First-principles data

At the r2SCAN meta-GGA level, an O atom (bonded to 2 In and 1 Zn; 3.96 Å from the defect) at interstitial H (charge +1; as a hydroxyl; nearest metals Ga at 2.4 Å, Ga at 2.6 Å, In at 2.8 Å, In at 3.1 Å and Zn at 3.3 Å) in low-density amorphous InGaZnO4 (5.24 g/cm³) (remark: not checked against measurements; a learned potential made the glass; includes a lasting rearrangement of the glass; without the cell's charged background, about 0.2 eV higher per unit of positive charge; with the core hole its sign may differ) shows an initial-state O 1s binding-energy shift (relative to its element's mean in the defect-free film) of -0.09 eV and an initial-state O 1s binding-energy shift (relative to the same atom without the defect) of -0.10 eV.
According to RPBE//rev-vdW-DF2, the reaction NiCp(NO)* → Ni(Cp)* + NO* on Ni/Si-terminated NiSi(111) precovered with 2.6 Si per nm² (surface cell area 1.16 nm²) has an energy of the transition state relative to the gas-phase reactant of -0.23 eV and an energy of the transition state less that on the clean surface, both relative to the gas of 0.78 eV.